* GaMg4Pt2Si (space group P-6m2, hexagonal), neutral Pt on the Ga site, 32-atom supercell: r2SCAN meta-GGA mean radial displacement of the defect's first coordination shell (positive outward) 0.146 Å, maximum atomic displacement in the host lattice 0.146 Å
* Al3GaMn3O12Y (space group R-3, rhombohedral): r2SCAN meta-GGA (remark: not the ground state) E_form -2.78 eV/atom
* ClF2NaSn (space group P2_1/m, monoclinic), neutral vacancy on the Cl sublattice, 30-atom supercell: HSE06 hybrid DFT mean radial displacement of the defect's first coordination shell (positive outward) -0.004 Å, maximum atomic displacement in the host lattice 0.779 Å
* Al2CuNiRu (space group I4mm, tetragonal), (110) facet, 6.3 Å thick film: r2SCAN meta-GGA mean nearest-neighbor separation 2.465 Å, distance between the top and bottom atomic planes of the slab 4.261 Å, shortest interatomic distance 2.371 Å
* HfS6TiZr, Cl-for-S substitution (next to 2 Hf and 1 Zr) in a sheet, 3.33% Cl substitution: r2SCAN+rVV10 electron affinity (EA) 5.46 eV
* B2Ba2CoO6 (space group C2/m, monoclinic), (100) facet, 4.2 Å thick film: DFT (PBEsol) (remark: not the ground state) surface energy γ 0.64 J/m²
* Ba2LaNbO6 (space group C2/m, monoclinic), Sn-for-Nb substitution, 25% Sn substitution: HSE06 hybrid DFT calculated widest DOS gap near the Fermi level EF 4.184 eV, calculated energy separation between the highest filled and lowest empty states 0.000 eV, total spin moment per cell 1 μB, largest atomic spin magnetic moment 0.134 μB
* B1 AsIn, neutral vacancy on the In sublattice, 32-atom supercell: HSE06 hybrid DFT DOS within ~0.4 eV of EF 0.487 states/eV per atom
* HfSiW (space group Pnma, orthorhombic), Ir-for-W substitution, 1-in-8 replacement: HSE06 hybrid DFT ΔE_sub -0.29 eV
* CuLaSe3Sr (space group P2_1/m, monoclinic), (010) facet, 6.2 Å thick film: SG4 valence band maximum below the vacuum level 4.19 eV
* Br6Cu2Mo (space group R-3, rhombohedral): r2SCAN+rVV10 volume per atom 25.5 A^3/atom
* K2NiF4-type Ba2O4Sn, (100) facet, 4.2 Å thick film: HSE06 hybrid DFT surface energy γ 0.76 J/m²
* La2O7Sn2 (space group Fd-3m, cubic): HSE06 hybrid DFT calculated widest DOS gap near the Fermi level EF 4.424 eV, calculated energy separation between the highest filled and lowest empty states 4.424 eV [experiment: band gap 4.5 eV (pyrochlore)]
* Pd3Rh4PtAg4 (space group Cm): HSE06 hybrid DFT E_form 0.12 eV/atom
* MnRuCoSi (space group F-43m), (110) surface, 8.1 Å film: TM E_vac − EF 4.68 eV
* V2P (space group Pnma): rMS-RPBEl DOS within ~0.4 eV of EF 0.751 states/eV per atom
* RuAgF6 (space group R-3), neutral Ru vacancy, 32-atom cell, from the pure elements: AM05 E_form 9.41 eV
* Ag2In (space group P-62m, hexagonal), Cd-for-In substitution (site 1 of 2), 16.7% Cd substitution: r2SCAN meta-GGA (remark: doubtful: the k-mesh, or the interpolation on it, may be too coarse) DOS within ~0.4 eV of EF 0.222 states/eV per atom
* CrNaSe2 (space group R3m, rhombohedral), (11-20) facet, 9.3 Å thick film: r2SCAN meta-GGA total magnetic moment per atom 0.75 Bohr magnetons per atom
* Fr2Te3 (space group Cmc2_1, orthorhombic), (110) facet, 6.9 Å thick film: r2SCAN meta-GGA valence band maximum below the vacuum level 4.08 eV
* BiISe (space group P2_1/m, monoclinic), sheet, 2-layer: HSE06+D3 effective mass of electrons 0.22 m₀
* AlMoNbTi (space group P4mm, tetragonal), (110) facet, 4.6 Å thick film: HSE06 hybrid DFT E_vac − EF 4.85 eV
* Ga2In3Mg4 (space group C2/m, monoclinic), (110) facet, 8.0 Å thick film: HSE06 hybrid DFT (remark: doubtful: the cells may differ in a second way, such as a distortion that only some of them made, so their differences needn't come from the stated change) DOS within ~0.2 eV of EF 0.268 states/eV per atom
* Br5Cs2MoO (space group I4mm, tetragonal), F-for-O substitution, 1-in-4 replacement: r2SCAN+rVV10 total spin moment per cell 5 μB, largest atomic spin magnetic moment 1.207 μB